Calculated properties

According to r²SCAN+rVV10, the ordered CdS₀.₇₅Te₀.₂₅(010) surface [Cm, monoclinic] (t_film = 8.5 Å) has an EA of 4.00 eV. According to rVV10, a two-dimensional crystal of CuAsSe₂ [Pnma, orthorhombic] (1-layer-thick film) has an EA of 4.54 eV. According to HLE16, the tetragonal scheelite bismuth vanadium tetraoxide(101) surface (t_film = 14.0 Å) has an EA of 5.14 eV. At the DFT-PBEsol level, the (100) surface of Rb2MgCl2Br2 [I4/mmm] (7.5 Å film) shows an EA of 1.97 eV. According to HSE06@PBE, the (010) surface of Ga6PAs5 [Cm] (17.9 Å film) has an EA of 3.77 eV. According to DFT (LDA), the MgCdZnS₃(101̄0) surface [P6₃mc, hexagonal] (t_film = 10.3 Å) has an EA of 4.19 eV. According to DFT-HSE06, the Sr₂FeAuO₆(112̄0) surface [R3̄, rhombohedral] (t_film = 11.2 Å) (remark: not the ground state; doubtful) has an EA of 6.19 eV. At the DFT-r2SCAN level, the CaAgSb(010) surface [Pnma, orthorhombic] (t_film = 4.6 Å) shows an EA of 3.27 eV. At the DFT-HSE06 level, a two-dimensional crystal of lithium hexachlorohafnate shows an EA of 3.41 eV. According to DFT-r2SCAN, the KBiSe₂(112̄0) surface [R3m, rhombohedral] (t_film = 6.3 Å) has an EA of 3.25 eV. At the HSE12 level, the ordered Hf₀.₅Ti₀.₅S₂(100) surface [P2₁, monoclinic] (t_film = 17.4 Å) shows an EA of 5.26 eV. According to DFT-PBEsol, the MgHg₂SeTe₂(010) surface [Cm, monoclinic] (t_film = 9.0 Å) has an EA of 4.22 eV. According to DFT-PBEsol, the ordered In₀.₇₅Ga₀.₂₅P₀.₂₅As₀.₇₅(010) surface [Cm, monoclinic] (t_film = 4.2 Å) has an EA of 3.64 eV. According to HSE12s, a sheet of TiS2I2 [C2/m] (1 layer) has an EA of 4.66 eV. According to DFT-HSE06, the (010) surface of BaCuSbSe3 [P21/m] (6.2 Å film) has an EA of 3.27 eV. At the vdW-DF-cx level, a two-dimensional crystal of InGa₂TeSe₂ [Cm, monoclinic] (2 ML) (remark: doubtful) shows an EA of 3.93 eV. At the DFT-HSE06 level, the diamond cubic elemental tin(311) surface (9.9-Å-thick slab passivated with hydrogen) shows an EA of 3.84 eV. According to DFT-HSE06, the SrCuInSe₃(001) surface [P2₁/m, monoclinic] (t_film = 17.0 Å) has an EA of 4.50 eV. According to DFT-HSE06, the lanthanum aluminium oxide(010) surface [C2/c, monoclinic] (t_film = 9.8 Å) has an EA of 1.94 eV. At the DFT-r2SCAN level, the Ca₃FeN₃(010) surface [Cmcm, orthorhombic] (t_film = 9.9 Å) shows an EA of 1.81 eV. At the DFT-r2SCAN level, the Sc₂CoAs(110) surface [Amm2, orthorhombic] (t_film = 7.8 Å) shows an EA of 3.70 eV. According to HSEsol, the (11-20) surface of RbScHgBr6 [P312] (10.6 Å film) has an EA of 4.45 eV. According to DFT-r2SCAN, the SrPS₄(010) surface [P1̄, triclinic] (t_film = 12.7 Å) has an EA of 4.11 eV. At the DFT-r2SCAN level, the (001) surface of MgS2 [Pa-3] (12.1 Å film) shows an EA of 3.01 eV.